Simulation summary

formula; case; method; remark; Ru 3d5/2 BE (vs. E_F, one-point calibration to experiment) [eV]; Ru 3d5/2 binding energy shift relative to the substrate peak [eV]
pristine Ru(0001); "surface Ru atom (bonded to 9 Ru, and to 2 C and 2 Co of the adsorbate; 0.2 Å above the adsorbate-free surface's top heavy atom) beside intact adsorbed dicobalt hexacarbonyl tert-butylacetylene, 0.63 nm⁻² coverage"; RPBE ΔSCF on r2SCAN+rVV10 geometries; "its lab check passed, but had no case like this; partly dissociated, with a bond stretched by over 18%"; 279.87; -0.13